DFT results

scalar-relativistic r2SCAN run on neutral Be atom interacting with a neutral Te atom in vacuum, lowest electronic state found, relative to the separate atoms (remark: not checked against measurements) finished: interatomic potential at 0.4 Å = 850.7 eV, interatomic potential at 0.45 Å = 633.6 eV, interatomic potential at 0.5 Å = 480.8 eV, interatomic potential at 0.6 Å = 282.4 eV, interatomic potential at 0.7 Å = 169.4 eV, interatomic potential at 0.8 Å = 104.9 eV
scalar-relativistic CCSD(T) run on an isolated pair of neutral Cs and Os atoms, lowest electronic state found, relative to the separate atoms (remark: not checked against measurements; lacks spin-orbit coupling, which matters here) finished: interatomic potential at 1.2 Å = 139.0 eV, interatomic potential at 1.3 Å = 90.27 eV, interatomic potential at 1.4 Å = 58.41 eV, interatomic potential at 1.5 Å = 37.77 eV, interatomic potential at 1.6 Å = 24.01 eV, interatomic potential at 1.8 Å = 8.977 eV
scalar-relativistic MP2 run on neutral Zn atom interacting with a neutral Pb atom in vacuum, lowest electronic state found, relative to the separate atoms (remark: not checked against measurements; lacks spin-orbit coupling, which matters here) finished: interatomic potential at 1.8 Å = 5.507 eV, interatomic potential at 2 Å = 1.900 eV, interatomic potential at 2.2 Å = 0.359 eV, interatomic potential at 2.4 Å = -0.251 eV
scalar-relativistic Hartree-Fock run on neutral P atom interacting with a neutral Zn atom in vacuum, lowest electronic state found, relative to the separate atoms (remark: not checked against measurements) finished: interatomic potential at 1.1 Å = 43.31 eV, interatomic potential at 1.2 Å = 29.68 eV, interatomic potential at 1.3 Å = 20.41 eV, interatomic potential at 1.4 Å = 14.05 eV, interatomic potential at 1.5 Å = 9.650 eV, interatomic potential at 1.6 Å = 6.615 eV
scalar-relativistic ωB97M-V run on neutral He atom interacting with a neutral Cl atom in vacuum, lowest electronic state found, relative to the separate atoms (remark: not checked against measurements) finished: interatomic potential at 2 Å = 0.334 eV, interatomic potential at 2.2 Å = 0.144 eV, interatomic potential at 2.4 Å = 0.057 eV, interatomic potential at 2.6 Å = 0.019 eV
scalar-relativistic CCSD(T) run on neutral N atom interacting with a neutral Nb atom in vacuum, lowest electronic state found, relative to the separate atoms (remark: not checked against measurements) finished: interatomic potential at 1.4 Å = -3.576 eV, interatomic potential at 1.5 Å = -5.388 eV
scalar-relativistic Hartree-Fock run on neutral Li atom interacting with a neutral Zr atom in vacuum, lowest electronic state found, relative to the separate atoms (remark: not checked against measurements) finished: interatomic potential at 0.8 Å = 73.20 eV, interatomic potential at 0.9 Å = 48.77 eV, interatomic potential at 1 Å = 32.63 eV, interatomic potential at 1.1 Å = 21.95 eV, interatomic potential at 1.2 Å = 14.97 eV, interatomic potential at 1.3 Å = 10.30 eV
scalar-relativistic PBE0 run on neutral Li atom interacting with a neutral Kr atom in vacuum, lowest electronic state found, relative to the separate atoms (remark: not checked against measurements) finished: interatomic potential at 1.4 Å = 8.013 eV, interatomic potential at 1.5 Å = 5.493 eV, interatomic potential at 1.6 Å = 3.757 eV, interatomic potential at 1.8 Å = 1.765 eV, interatomic potential at 2 Å = 0.855 eV, interatomic potential at 2.2 Å = 0.445 eV
scalar-relativistic CCSD(T) run on an isolated pair of neutral V and Cs atoms, lowest electronic state found, relative to the separate atoms (remark: not checked against measurements) finished: interatomic potential at 0.9 Å = 272.0 eV, interatomic potential at 1 Å = 180.2 eV, interatomic potential at 1.1 Å = 118.7 eV, interatomic potential at 1.2 Å = 80.21 eV, interatomic potential at 1.3 Å = 54.46 eV, interatomic potential at 1.4 Å = 36.85 eV
scalar-relativistic MP2 run on an isolated pair of neutral Si and K atoms, lowest electronic state found, relative to the separate atoms (remark: not checked against measurements) finished: interatomic potential at 0.15 Å = 9542.9 eV, interatomic potential at 0.2 Å = 5487.2 eV, interatomic potential at 0.25 Å = 3455.6 eV, interatomic potential at 0.3 Å = 2357.1 eV, interatomic potential at 0.35 Å = 1708.0 eV, interatomic potential at 0.4 Å = 1221.3 eV
scalar-relativistic CCSD(T) run on neutral Nb atom interacting with a neutral Re atom in vacuum, lowest electronic state found, relative to the separate atoms (remark: not checked against measurements) finished: interatomic potential at 0.4 Å = 7081.3 eV, interatomic potential at 0.45 Å = 4958.0 eV, interatomic potential at 0.5 Å = 3490.7 eV, interatomic potential at 0.6 Å = 1848.1 eV, interatomic potential at 0.7 Å = 1056.1 eV, interatomic potential at 0.8 Å = 621.7 eV
scalar-relativistic CCSD(T) run on neutral P atom interacting with a neutral Sr atom in vacuum, lowest electronic state found, relative to the separate atoms (remark: not checked against measurements; less sure, as one determinant describes the pair poorly) finished: interatomic potential at 2.4 Å = -0.449 eV
scalar-relativistic CCSD(T) run on neutral Sc atom interacting with a neutral Sr atom in vacuum, lowest electronic state found, relative to the separate atoms (remark: not checked against measurements) finished: interatomic potential at 0.9 Å = 209.0 eV, interatomic potential at 1 Å = 137.8 eV, interatomic potential at 1.1 Å = 93.17 eV, interatomic potential at 1.2 Å = 64.07 eV, interatomic potential at 1.3 Å = 44.40 eV, interatomic potential at 1.4 Å = 31.09 eV
scalar-relativistic LDA run on neutral Mn atom interacting with a neutral Sn atom in vacuum, lowest electronic state found, relative to the separate atoms (remark: not checked against measurements) finished: interatomic potential at 0.3 Å = 7970.8 eV, interatomic potential at 0.35 Å = 5369.7 eV, interatomic potential at 0.4 Å = 3752.2 eV, interatomic potential at 0.45 Å = 2711.0 eV, interatomic potential at 0.5 Å = 1988.2 eV, interatomic potential at 0.6 Å = 1062.5 eV
scalar-relativistic Hartree-Fock run on neutral Rb atom interacting with a neutral Cd atom in vacuum, lowest electronic state found, relative to the separate atoms (remark: not checked against measurements) finished: interatomic potential at 2.2 Å = 4.707 eV, interatomic potential at 2.4 Å = 2.990 eV, interatomic potential at 2.6 Å = 1.922 eV, interatomic potential at 2.8 Å = 1.237 eV, interatomic potential at 3 Å = 0.791 eV, interatomic potential at 3.25 Å = 0.449 eV
scalar-relativistic MP2 run on neutral Ne atom interacting with a neutral Pd atom in vacuum, lowest electronic state found, relative to the separate atoms (remark: not checked against measurements) finished: interatomic potential at 2 Å = 0.728 eV, interatomic potential at 2.2 Å = 0.330 eV, interatomic potential at 2.4 Å = 0.153 eV, interatomic potential at 2.6 Å = 0.070 eV
scalar-relativistic ωB97M-V run on neutral Ti atom interacting with a neutral Sn atom in vacuum, lowest electronic state found, relative to the separate atoms (remark: not checked against measurements) finished: interatomic potential at 2 Å = 2.037 eV, interatomic potential at 2.2 Å = 0.059 eV, interatomic potential at 2.4 Å = -1.013 eV
scalar-relativistic PBE0 run on an isolated pair of neutral Sr and Bi atoms, lowest electronic state found, relative to the separate atoms (remark: not checked against measurements; lacks spin-orbit coupling, which matters here) finished: interatomic potential at 1.1 Å = 196.4 eV, interatomic potential at 1.2 Å = 133.8 eV, interatomic potential at 1.3 Å = 92.59 eV, interatomic potential at 1.4 Å = 64.34 eV, interatomic potential at 1.5 Å = 44.86 eV, interatomic potential at 1.6 Å = 31.33 eV
scalar-relativistic Hartree-Fock run on an isolated pair of neutral Rb and Sb atoms, lowest electronic state found, relative to the separate atoms (remark: not checked against measurements) finished: interatomic potential at 0.3 Å = 11092.3 eV, interatomic potential at 0.35 Å = 7603.4 eV, interatomic potential at 0.4 Å = 5295.9 eV, interatomic potential at 0.45 Å = 3753.2 eV, interatomic potential at 0.5 Å = 2752.0 eV, interatomic potential at 0.6 Å = 1593.6 eV
scalar-relativistic ωB97M-V run on neutral He atom interacting with a neutral Hf atom in vacuum, lowest electronic state found, relative to the separate atoms (remark: not checked against measurements; lacks spin-orbit coupling, which matters here) finished: interatomic potential at 1.2 Å = 9.185 eV, interatomic potential at 1.3 Å = 5.901 eV, interatomic potential at 1.4 Å = 3.791 eV, interatomic potential at 1.5 Å = 2.456 eV, interatomic potential at 1.6 Å = 1.626 eV, interatomic potential at 1.8 Å = 0.808 eV
scalar-relativistic Hartree-Fock run on an isolated pair of neutral B and Br atoms, lowest electronic state found, relative to the separate atoms (remark: not checked against measurements) finished: interatomic potential at 0.9 Å = 60.59 eV, interatomic potential at 1 Å = 37.73 eV, interatomic potential at 1.1 Å = 22.46 eV, interatomic potential at 1.2 Å = 12.47 eV, interatomic potential at 1.3 Å = 6.078 eV, interatomic potential at 1.4 Å = 2.067 eV
scalar-relativistic r2SCAN run on neutral Ba atom interacting with a neutral Lu atom in vacuum, lowest electronic state found, relative to the separate atoms (remark: not checked against measurements) finished: interatomic potential at 0.4 Å = 8440.5 eV, interatomic potential at 0.45 Å = 5807.0 eV, interatomic potential at 0.5 Å = 4129.9 eV, interatomic potential at 0.6 Å = 2243.0 eV, interatomic potential at 0.7 Å = 1273.5 eV, interatomic potential at 0.8 Å = 752.6 eV
scalar-relativistic PBE0 run on neutral Kr atom interacting with a neutral Rh atom in vacuum, lowest electronic state found, relative to the separate atoms (remark: not checked against measurements) finished: interatomic potential at 0.7 Å = 786.6 eV, interatomic potential at 0.8 Å = 487.7 eV, interatomic potential at 0.9 Å = 302.8 eV, interatomic potential at 1 Å = 187.5 eV, interatomic potential at 1.1 Å = 117.6 eV, interatomic potential at 1.2 Å = 74.79 eV
scalar-relativistic r2SCAN run on neutral H atom interacting with a neutral Ne atom in vacuum, lowest electronic state found, relative to the separate atoms (remark: not checked against measurements) finished: interatomic potential at 0.25 Å = 168.3 eV, interatomic potential at 0.3 Å = 109.5 eV, interatomic potential at 0.35 Å = 73.18 eV, interatomic potential at 0.4 Å = 50.09 eV, interatomic potential at 0.45 Å = 35.07 eV, interatomic potential at 0.5 Å = 25.14 eV